DFT results

compound & space group & theory & result \\
\hline
Sr$_{2}$Rh$_{3}$CuAs$_{4}$ & P$\bar{4}$m2 & DFT (r2SCAN) & permittivity at 633 nm (ε1) -5.7; permittivity at 633 nm (ε2) 8.5 \\
SrCa$_{2}$Mg$_{2}$In$_{2}$ & R$\bar{3}$m & DFT (r2SCAN) & nearest neighbours (Mg–In) 2.95 Å; nearest neighbours (Ca–In) 3.28 Å; nearest neighbours (Sr–Mg) 3.66 Å \\
Ti5MnFe4 & P4/mmm & DFT (r2SCAN) & resistivity times mean free path along worst axis 26.7 ×10⁻¹⁶ Ω m²; spin polarisation of current -3 % \\
NaCuUS$_{3}$ & Cmcm & hybrid DFT (HSE06) & calculated least direct gap 2.30 eV \\
Au$_{3}$ZnAl & Cmcm & DFT (r2SCAN) & states at the Fermi level per eV per atom of its element (Au 5d) 0.065; states at the Fermi level per eV per atom of its element (Zn 3d) 0.006; states at the Fermi level per eV per atom of its element (Al 3p) 0.30 \\
Y$_{2}$CuSb & Amm2 & DFT (r2SCAN) & field gradient Vzz (Cu) -2.04 ×10²¹ V/m²; field gradient's asymmetry (Cu) 0.59; quadrupole coupling size (Cu) 10.9 MHz; highest NQR line (Cu) 5.75 MHz; field gradient Vzz (Sb) -7.59 ×10²¹ V/m²; field gradient's asymmetry (Sb) 0.34 \\
Ba$_{4}$AlNbO$_{8}$ & P2$_{1}$/c & DFT (r2SCAN) & shear modulus 37.4 GPa; Young's modulus 97.4 GPa; Poisson ratio 0.30; density 5.72 g/cm³; hydrostatic bulk modulus 80.9 GPa; universal anisotropy index 0.36 \\
La$_{8}$Ag$_{2}$Sn & C2/m & DFT (r2SCAN) & elastic constant (C46) -1.8 GPa \\
Fe$_{6}$CoGe & R$\bar{3}$m & DFT (r2SCAN) & bulk modulus 169 GPa \\
Ag$_{2}$PbF$_{4}$ & I4$_{1}$/amd & DFT (r2SCAN) & electron mass (in the ab plane) 6.0 m_e; electron mass (along c) 0.60 m_e \\
VOI$_{2}$ & Immm & r2SCAN+U+rVV10 & calculated band gap with spin-orbit coupling 0.00 eV \\
Hf$_{4}$BN$_{3}$ & Pm$\bar{3}$m & DFT (r2SCAN) & plasma frequency 5.72 eV; rms Fermi velocity 7.66 ×10⁵ m/s; resistivity times mean free path 12.0 ×10⁻¹⁶ Ω m² \\
Lu6MoSb2 & P-62m & r2SCAN+rVV10 & electrons per atom (filled shells, Lu 5d) 2.1; band centre from the Fermi level (filled shells, Lu 5d) -1.87 eV; electrons per atom (filled shells, Lu 4f) 14; band centre from the Fermi level (filled shells, Lu 4f) -4.95 eV; electrons per atom (filled shells, Mo 4d) 5.5; band centre from the Fermi level (filled shells, Mo 4d) -1.42 eV \\
RbSmTe$_{2}$ & R$\bar{3}$m & r2SCAN+rVV10 & field gradient Vzz (Rb) -3.11 ×10²¹ V/m²; field gradient's asymmetry (Rb) 0.00; quadrupole coupling size (Rb) 10.0 MHz; highest NQR line (Rb) 5.01 MHz; field gradient Vzz (Te) -0.20 ×10²¹ V/m²; field gradient's asymmetry (Te) 0.00 \\
K$_{3}$BAs$_{2}$ & C2/c & r2SCAN+rVV10 shifted to the HSE06 gap & calculated onset above band gap 0.52 eV; onset of direct absorption at 10 per μm 2.73 eV; direct absorption at 589 nm 0.00 per μm; efficiency of an ideal solar cell 0.5 μm thick by direct absorption 8.4 % \\
Ti$_{4}$Ru$_{7}$Ge$_{6}$ & Im$\bar{3}$m & DFT (r2SCAN) & electrons per atom (filled shells, Ti 3d) 2.7; band centre from the Fermi level (filled shells, Ti 3d) -2.19 eV; electrons per atom (filled shells, Ru 4d) 7.4; band centre from the Fermi level (filled shells, Ru 4d) -2.69 eV; electrons per atom (filled shells, Ge 4s) 1.3; band centre from the Fermi level (filled shells, Ge 4s) -9.40 eV \\